the study of adsorption in HSE06 (starting from r2SCAN's structures) run on YAu3 (I4/mmm), (112) surface finished: energy of oxygen adsorption with the Heyd–Scuseria–Ernzerhof (HSE06) functional = 0.56 eV
DFT-r2SCAN run on Sr2Am2O5 (#63) finished: crystal density = 8.29 g/cm3, energy relative to competing phases = 65 meV/atom, cohesive energy of the solid = 5.53 eV per atom
DFT-r2SCAN run on Al3W4N8 (P63/mmc) finished: atomic volume = 9.6 Å³ per atom
DFT-r2SCAN run on Ni5Ir10Au3 (#164) finished: shear modulus μ = 109 GPa, Young's modulus E = 285 GPa
DFT-HSE06 run on K2Si2O5 (#67) finished: calculated E_gap = 5.95 eV
DFT-r2SCAN run on MoTe (#176) finished: crystal density = 4.24 g/cm3, energy relative to competing phases = 14 meV/atom, cohesive energy of the solid = 4.21 eV per atom
DFT-r2SCAN run on FeCoAl2 (#123) finished: formation enthalpy = -0.35 eV per atom
DFT-r2SCAN run on Mg3Ga6As8 (#111) finished: total magnetic moment per atom = 0.00 Bohr magnetons per atom
DFT-HSE06 run on CsNbTeO6 (#46), neutral O vacancy, μ_O at the O-rich limit finished: defect formation energy = 2.22 eV
DFT-r2SCAN run on La15Pt44B16 (#139), C interstitial finished: interstitial carbon binding energy = 0.91 eV, effective volume of one added carbon atom = 6.5 Å^3, net cell magnetic moment change ΔM for one added C atom = 0.00 μ_B
r2SCAN+rVV10 run on MgAl2TeSe3 (#8) finished: atomic volume = 26.6 Å³ per atom
r2SCAN+rVV10 run on (130)-oriented MgAl4As4Te surface (#36) finished: surface energy σ = 0.74 J m⁻²
DFT-r2SCAN run on Hf4CN (R-3m) finished: shear modulus μ = 79 GPa, Young's modulus E = 204 GPa
DFT-r2SCAN run on Co2CuTe (#164) (remark: the magnetic order is undecided) finished: total magnetic moment per atom = 0.93 Bohr magnetons per atom
DFT-r2SCAN run on Li4Sc3Zr7Ir8Cu3Sn6Sb4 (Cm), (20-1) surface (remark: may be polar) finished: surface energy σ = 1.68 J m⁻²
r2SCAN+rVV10 run on Dy6OsO12 (R-3) finished: average electron effective mass = 5.57 m₀